Simulation summary

| formula | space group | method | result | experimental value |
|---|---|---|---|---|
| Hf2Cr | #12 | PET-OMat-S (machine-learned potential) | shear modulus (VRH average) 44.52 GPa; VRH Young's modulus 119.6 GPa; ν_VRH 0.344; polycrystalline longitudinal elastic wave velocity vl 3.903 km/s; transverse wave speed cT in a polycrystalline solid 1.904 km/s; θD^el 241.1 K | - |
| BaPdRuGe2 | #119 | MACE-MPA-0 (machine-learned potential) | shear modulus (VRH average) 30.30 GPa; VRH Young's modulus 78.72 GPa; single-crystal elastic constant C11 112.1 GPa; single-crystal elastic constant C12 53.39 GPa; single-crystal elastic constant C13 52.78 GPa; single-crystal elastic constant C33 68.06 GPa | - |
| CrTa4NbC6 | #10 | PET-OMat-S (machine-learned potential) | shear modulus (VRH average) 162.0 GPa; VRH Young's modulus 409.6 GPa; ν_VRH 0.264; polycrystalline longitudinal elastic wave velocity vl 6.525 km/s; transverse wave speed cT in a polycrystalline solid 3.693 km/s; θD^el 550.5 K | - |
| NdAuAl | #189 | PET-OMat-S (machine-learned potential) | shear modulus (VRH average) 29.80 GPa; VRH Young's modulus 79.61 GPa; single-crystal elastic constant C11 108.9 GPa; single-crystal elastic constant C12 51.96 GPa; single-crystal elastic constant C13 75.36 GPa; single-crystal elastic constant C33 112.6 GPa | - |
| Ni3Co2 | #15 | MEAM (force field) | shear modulus (VRH average) 91.23 GPa; VRH Young's modulus 237.8 GPa; ν_VRH 0.303; polycrystalline longitudinal elastic wave velocity vl 6.042 km/s; transverse wave speed cT in a polycrystalline solid 3.211 km/s; θD^el 479.8 K | Co0.4Ni0.6 (alloy, Fm-3m): Young's modulus 199.07 GPa (film, electrodeposited) |
| IrGa4Al | #140 | PET-MAD-S 1.6 (machine-learned potential) | shear modulus (VRH average) 56.27 GPa; VRH Young's modulus 142.5 GPa; single-crystal elastic constant C11 190.1 GPa; single-crystal elastic constant C12 37.45 GPa; single-crystal elastic constant C13 53.37 GPa; single-crystal elastic constant C33 259.3 GPa | - |
| Mn14FeCo | #123 | MEAM (force field) | shear modulus (VRH average) 41.94 GPa; VRH Young's modulus 114.5 GPa; single-crystal elastic constant C11 213.6 GPa; single-crystal elastic constant C12 85.95 GPa; single-crystal elastic constant C13 127.2 GPa; single-crystal elastic constant C33 171.9 GPa | - |
| Ca2Bi2S7 | #74 | MACE-MPA-0 (machine-learned potential) | shear modulus (VRH average) 17.72 GPa; VRH Young's modulus 48.22 GPa; ν_VRH 0.361; polycrystalline longitudinal elastic wave velocity vl 4.345 km/s; transverse wave speed cT in a polycrystalline solid 2.026 km/s; θD^el 231.4 K | - |